Computed values

Compound & Space group & Theory & Result \\
\hline
Pd$_{7}$InTe$_{2}$ & I4/mmm, #139 & r2SCAN & reflectance (450 nm) 52 %; reflectance (550 nm) 59 %; reflectance (633 nm) 66 %; reflectance (650 nm) 67 % \\
YIrBN & P4/nmm, #129 & r2SCAN & resistivity times mean free path along worst axis 39.0 ×10⁻¹⁶ Ω m² \\
V$_{2}$FeGe & P2$_{1}$/m, #11 & r2SCAN & electrons per atom (filled shells, V 3d) 4.0; band centre from the Fermi level (filled shells, V 3d) -1.96 eV; electrons per atom (filled shells, Fe 3d) 6.8; band centre from the Fermi level (filled shells, Fe 3d) -2.60 eV; electrons per atom (filled shells, Ge 4s) 1.4; band centre from the Fermi level (filled shells, Ge 4s) -9.86 eV \\
BaAu2SbAs & P21/m & r2SCAN+rVV10 & shear modulus 29.1 GPa; Young's modulus 77.5 GPa; Poisson ratio 0.33; density 9.87 g/cm³; hydrostatic bulk modulus 77.6 GPa; universal anisotropy index 0.22 \\